DFT results

| Crystal | Symmetry | Functional | Remark | Onset of direct absorption at 1 per μm [eV] | Calculated onset above band gap [eV] | Onset of direct absorption at 10 per μm [eV] | Direct absorption at 589 nm [per μm] | Efficiency of an ideal solar cell 0.5 μm thick by direct absorption [%] |
|---|---|---|---|---|---|---|---|---|
| monoclinic C₂H₆NO₄RbS₂ | P2₁/c, No. 14 | r2SCAN+rVV10 shifted to the HSE06 gap | - | 7.78 | 0.67 | 8.43 | 0.00 | 0.0 |
| triclinic Cs₂O₁₃U₂W₂ | P1̄, No. 2 | r2SCAN shifted to the HSE06 gap | - | 3.95 | 0.00 | 4.42 | 0.00 | 0.0 |
| trigonal Ac₃Ga₅O₁₄Sn | P321, No. 150 | r2SCAN shifted to the HSE06 gap | - | 4.98 | 0.12 | 5.73 | 0.00 | 0.0 |
| triclinic Cr₂O₁₇Ti₇ | P1̄, No. 2 | r2SCAN+U shifted to the HSE06 gap | - | 3.06 | 0.26 | 3.97 | 0.00 | 3.9 |
| monoclinic GdN₃O₉ | P2₁/c, No. 14 | r2SCAN+rVV10 shifted to the HSE06 gap | - | 5.52 | 0.18 | 6.20 | 0.00 | 0.0 |
| triclinic C₁₇H₁₁NO₄ | P1̄, No. 2 | r2SCAN+rVV10 shifted to the HSE06 gap | - | 4.06 | 0.07 | 4.35 | 0.00 | 0.0 |
| monoclinic Cl₁₂Mn₅Zn | C2/m, No. 12 | r2SCAN+U+rVV10 shifted to the HSE06 gap | - | 5.49 | 0.90 | 6.39 | 0.00 | 0.0 |
| triclinic C₂₄H₃₄Cl₂N₄NiO₄P₂S₄ | P1̄, No. 2 | r2SCAN+rVV10 shifted to the HSE06 gap | - | 4.97 | 1.12 | 5.20 | 0.00 | 0.0 |
| triclinic C₁₁H₇NO₆ | P1̄, No. 2 | r2SCAN+rVV10 shifted to the HSE06 gap | - | 2.97 | 0.04 | 3.14 | 0.00 | 4.8 |
| triclinic C₁₈H₁₇FN₂O | P1̄, No. 2 | r2SCAN+rVV10 shifted to the HSE06 gap | - | 3.61 | 0.12 | 3.73 | 0.00 | 0.9 |
| monoclinic C₁₅H₁₇N₃O₅ | P2₁, No. 4 | r2SCAN+rVV10 shifted to the HSE06 gap | - | 5.45 | 0.07 | 5.75 | 0.00 | 0.0 |
| PbCdNiF6 | P-31c | r2SCAN+U shifted to the HSE06 gap | - | 5.68 | 0.39 | 5.78 | 0.00 | 0.0 |
| RbHoSnBr6 | P312 | r2SCAN+rVV10 shifted to the HSE06 gap | 4f levels left out | 4.24 | 0.00 | 4.34 | 0.00 | 0.0 |
| tetragonal FeO₁₀Si₄Sr | P4/ncc, No. 130 | r2SCAN+U shifted to the HSE06 gap | - | 4.96 | 0.74 | 6.44 | 0.00 | 0.0 |
| monoclinic BLiO₅U | P2₁/c, No. 14 | r2SCAN shifted to the HSE06 gap | - | 4.04 | 0.08 | 4.11 | 0.00 | 0.0 |
| triclinic ordered SrHf₀.₇₅Ti₀.₂₅O₃ | P1̄, No. 2 | r2SCAN shifted to the HSE06 gap | - | 4.63 | 0.30 | 5.05 | 0.00 | 0.0 |
| hexagonal CuDy₃S₇Si | P6₃, No. 173 | r2SCAN shifted to the HSE06 gap | 4f levels left out | 3.19 | 0.47 | 3.76 | 0.00 | 2.8 |
| triclinic Fe₄Mg₃O₂₄V₆ | P1̄, No. 2 | r2SCAN+U shifted to the HSE06 gap | - | 3.71 | 0.02 | 3.95 | 0.00 | 0.5 |
| Li4V(BO3)2 | Pnnm | r2SCAN+U shifted to the HSE06 gap | - | 4.46 | 0.38 | 7.42 | 0.00 | 0.0 |
| tetragonal ordered Na₂Se₀.₈S₀.₂ | I4/m, No. 87 | r2SCAN+rVV10 shifted to the HSE06 gap | - | 3.14 | 0.01 | 3.93 | 0.00 | 3.1 |
| monoclinic H₆MnO₆Ra₂ | P2₁/c, No. 14 | r2SCAN+U shifted to the HSE06 gap | - | 4.85 | 1.24 | 6.05 | 0.00 | 0.0 |
| monoclinic DyK₃S₆Sm₂ | C2/m, No. 12 | r2SCAN+rVV10 shifted to the HSE06 gap | 4f levels left out | 3.76 | 0.59 | 3.86 | 0.00 | 0.3 |
| orthorhombic CuRbS₃Th | Cmcm, No. 63 | r2SCAN+rVV10 shifted to the HSE06 gap | - | 3.37 | 0.38 | 3.86 | 0.00 | 2.0 |
| Tl2MnGeBr6 | R-3 | r2SCAN+U+rVV10 shifted to the HSE06 gap | - | 3.35 | 0.29 | 3.62 | 0.00 | 2.1 |